Q: What does r2SCAN-D4//rev-vdW-DF2 give for Cr(C5H5)(CO)3H(s) (P21/c molecular crystal with 4 formula units in the primitive unit cell) (remark: the same calculation in rev-vdW-DF2 missed its lab check on differences between like compounds)?
A: The magnitude of the static lattice energy (vibrations neglected) is 81.4 kJ mol⁻¹, the enthalpy of sublimation at 298 K is 76.8 kJ mol⁻¹ and the D4 dispersion contribution to the static sublimation energy is 46.2 kJ mol⁻¹.

Task: estimate the r2SCAN-D4//rev-vdW-DF2 result for solid Hf(C9H20N3)2Cl2 (C9H20N3 has SMILES CCN=C([N-]C(C)(C)C)N(C)C) (hypothetical molecular solid isotypic with the zirconium analogue, ordered approximant of a disordered crystal, P21/c, Z(primitive) = 4) (remark: the same calculation in rev-vdW-DF2 missed its lab check on differences between like compounds).
Answer: magnitude of the static lattice energy (vibrations neglected) 143.8 kJ mol⁻¹, sublimation enthalpy at 298 K from the static energy with a −2RT correction 138.8 kJ mol⁻¹ and D4 dispersion contribution to the static sublimation energy 86.1 kJ mol⁻¹

Q: What does rev-vdW-DF2 give for solid Ba(C17H29)2(thf) (C17H29 has SMILES CC(C)(C)c1cc(C(C)(C)C)[c-](C(C)(C)C)c1) (P21/c molecular crystal with 4 formula units in the primitive unit cell) (remark: this method missed its lab check on differences between like compounds; this functional's sublimation energies depend on the pseudopotentials)?
A: The magnitude of the static lattice energy (vibrations neglected) is 178.8 kJ mol⁻¹, the sublimation enthalpy at 298 K from the static energy with a −2RT correction is 173.8 kJ mol⁻¹, the E(unrelaxed isolated molecule) − E(crystal per molecule) is 189.3 kJ mol⁻¹ and the monomer relaxation energy E(optimized) − E(crystal geometry) is -10.5 kJ mol⁻¹.

Task: estimate the r2SCAN-D4//rev-vdW-DF2 result for the sublimation 1/2 In2(C12H27O4Si)2(Me)4(s) → InC14H33O4Si(g) (C12H27O4Si has SMILES CC(C)(C)O[Si]([O-])(OC(C)(C)C)OC(C)(C)C) (molecular crystal, space group Pnn2, 2 formula units per primitive cell, hypothetical packing copied from the Al analogue) (remark: the same calculation in rev-vdW-DF2 missed its lab check on differences between like compounds; the real compound may be bridged, and far less volatile).
Answer: magnitude of the static lattice energy (vibrations neglected) 156.4 kJ mol⁻¹ and sublimation enthalpy at 298 K from the static energy with a −2RT correction 151.5 kJ mol⁻¹

Task: estimate the rev-vdW-DF2 result for solid FeNi2(acac)3(hfac)4 (molecular crystal, space group P21, 2 formula units per primitive cell, an ordered model of a disordered crystal) (remark: this method missed its lab check on differences between like compounds; this functional's sublimation energies depend on the pseudopotentials).
Answer: magnitude of the static lattice energy (vibrations neglected) 187.0 kJ mol⁻¹, sublimation enthalpy at 298 K from the static energy with a −2RT correction 182.0 kJ mol⁻¹, E(unrelaxed isolated molecule) − E(crystal per molecule) 203.4 kJ mol⁻¹ and monomer relaxation energy E(optimized) − E(crystal geometry) -16.4 kJ mol⁻¹

Q: What does PBE0-D4//rev-vdW-DF2 give for Pb(C4H10NS)2 in the solid state, C4H10NS being SMILES CN(C)CC[S-] (molecular crystal, space group P212121, 4 formula units per primitive cell, an ordered model of a disordered crystal) (remark: the same calculation in rev-vdW-DF2 missed its lab check on differences between like compounds)?
A: The magnitude of the static lattice energy (vibrations neglected) is 121.8 kJ mol⁻¹, the enthalpy of sublimation at 298 K is 118.1 kJ mol⁻¹ and the D4 dispersion contribution to the static sublimation energy is 113.6 kJ mol⁻¹.

Task: estimate the r2SCAN+rVV10//rev-vdW-DF2 result for solid V(acac)3 (molecular crystal, space group P21/c) (remark: the same calculation in rev-vdW-DF2 missed its lab check on differences between like compounds).
Answer: magnitude of the static lattice energy (vibrations neglected) 147.5 kJ mol⁻¹ and enthalpy of sublimation at 298 K 142.2 kJ mol⁻¹

Task: estimate the r2SCAN+rVV10//rev-vdW-DF2 result for the sublimation Mg4(OiPr)4(Me)4(s) → Mg4(OiPr)4(Me)4(g) (P2/c molecular crystal with 2 formula units in the primitive unit cell) (remark: the same calculation in rev-vdW-DF2 missed its lab check on differences between like compounds).
Answer: magnitude of the static lattice energy (vibrations neglected) 144.6 kJ mol⁻¹ and enthalpy of sublimation at 298 K 142.1 kJ mol⁻¹

Task: estimate the PBE0-D4//rev-vdW-DF2 result for the sublimation Ta2(C3H9NSi)2(NMe2)6(s) → Ta2(C3H9NSi)2(NMe2)6(g) (C3H9NSi has SMILES C[Si](C)(C)[N-2]) (P-1 molecular crystal with 6 formula units in the primitive unit cell) (remark: the same calculation in rev-vdW-DF2 missed its lab check on differences between like compounds).
Answer: magnitude of the static lattice energy (vibrations neglected) 112.0 kJ mol⁻¹, sublimation enthalpy at 298 K from the static energy with a −2RT correction 107.0 kJ mol⁻¹ and D4 dispersion contribution to the static sublimation energy 132.2 kJ mol⁻¹

Q: What does rev-vdW-DF2 give for solid Al3Dy(Me)12 (P21/c molecular crystal with 8 formula units in the primitive unit cell) (remark: this method missed its lab check on differences between like compounds; this functional's sublimation energies depend on the pseudopotentials)?
A: The magnitude of the static lattice energy (vibrations neglected) is 122.2 kJ mol⁻¹, the sublimation enthalpy at 298 K from the static energy with a −2RT correction is 117.2 kJ mol⁻¹, the E(unrelaxed isolated molecule) − E(crystal per molecule) is 128.7 kJ mol⁻¹ and the monomer relaxation energy E(optimized) − E(crystal geometry) is -6.5 kJ mol⁻¹.

Task: estimate the PBE0-D4//rev-vdW-DF2 result for the sublimation Ga2(C7H16NO)2(tBu)4(s) → Ga2(C7H16NO)2(tBu)4(g) (C7H16NO has SMILES CC(C)(C)NCCC[O-]) (molecular crystal, space group C2/c, 4 formula units per primitive cell, an ordered model of a disordered crystal) (remark: the same calculation in rev-vdW-DF2 missed its lab check on differences between like compounds).
Answer: magnitude of the static lattice energy (vibrations neglected) 147.8 kJ mol⁻¹, sublimation enthalpy at 298 K from the static energy with a −2RT correction 142.8 kJ mol⁻¹ and D4 dispersion contribution to the static sublimation energy 164.6 kJ mol⁻¹

Q: What does rev-vdW-DF2 give for solid Al(C9H15N2)2(Me) (C9H15N2 has SMILES CC(C)(C)NCc1ccc[n-]1) (molecular crystal, space group P21/c, 8 formula units per primitive cell) (remark: this method missed its lab check on differences between like compounds; this functional's sublimation energies depend on the pseudopotentials)?
A: The magnitude of the static lattice energy (vibrations neglected) is 135.7 kJ mol⁻¹, the sublimation enthalpy at 298 K from the static energy with a −2RT correction is 130.7 kJ mol⁻¹, the E(unrelaxed isolated molecule) − E(crystal per molecule) is 140.5 kJ mol⁻¹ and the monomer relaxation energy E(optimized) − E(crystal geometry) is -4.8 kJ mol⁻¹.

Task: estimate the PBE0-D4//rev-vdW-DF2 result for the sublimation 1/4 Zn4(C5H9O2)4(Et)4(s) → ZnC7H14O2(g) (C5H9O2 has SMILES [O-]CC1CCCO1) (molecular crystal, space group I41/a, 2 formula units per primitive cell) (remark: the same calculation in rev-vdW-DF2 missed its lab check on differences between like compounds).
Answer: magnitude of the static lattice energy (vibrations neglected) 136.1 kJ mol⁻¹ and enthalpy of sublimation at 298 K 133.1 kJ mol⁻¹

Task: estimate the rev-vdW-DF2 result for solid Cr(C10H14O)(CO)3 (C10H14O has SMILES CCOCCc1ccccc1) (molecular crystal, space group P21/c, 4 formula units per primitive cell) (remark: this method missed its lab check on differences between like compounds; this functional's sublimation energies depend on the pseudopotentials).
Answer: magnitude of the static lattice energy (vibrations neglected) 125.7 kJ mol⁻¹, enthalpy of sublimation at 298 K 120.1 kJ mol⁻¹, E(unrelaxed isolated molecule) − E(crystal per molecule) 133.9 kJ mol⁻¹ and monomer relaxation energy E(optimized) − E(crystal geometry) -8.2 kJ mol⁻¹

Q: What does r2SCAN+rVV10//rev-vdW-DF2 give for solid Ga(iPr-guan)2H (hypothetical molecular crystal built by substitution into the Al analogue's structure, P21/c, 4 f.u. per primitive cell) (remark: the same calculation in rev-vdW-DF2 missed its lab check on differences between like compounds)?
A: The magnitude of the static lattice energy (vibrations neglected) is 137.1 kJ mol⁻¹ and the sublimation enthalpy at 298 K from the static energy with a −2RT correction is 132.1 kJ mol⁻¹.

Task: estimate the r2SCAN+rVV10//rev-vdW-DF2 result for solid Fe(C8H13O3)3 (C8H13O3 has SMILES CC([O-])=CC(=O)OC(C)(C)C) (P21/c molecular crystal with 4 formula units in the primitive unit cell) (remark: the same calculation in rev-vdW-DF2 missed its lab check on differences between like compounds).
Answer: magnitude of the static lattice energy (vibrations neglected) 168.7 kJ mol⁻¹ and sublimation enthalpy at 298 K from the static energy with a −2RT correction 163.8 kJ mol⁻¹